formula; space group; theory; magnetization M [μ_B/atom]
Ta3Ir3Bi2; R3m; r2SCAN+rVV10; 0.0